When a (110)-oriented surface of YScZnIn (F-43m, no. 216) (5.0 Å film) is calculated with PET-OMat-S (machine-learned potential), the surface energy σ is 0.98 J/m2.